Simulation summary

With GFN1-xTB (tight binding), we obtain for MoZrS4 (space group P-6m2) (remark: doubtful: it relaxed to a cell whose proportions differ from the given one's by over 8%) a theoretical E_gap of 0.4 eV.
Calculations on AlB3N4 (space group Imm2) (under 1 GPa) with PBE+D3(BJ) (remark: doubtful) yield a reciprocal of the direction-averaged inverse hole effective mass of 1.121 mₑ.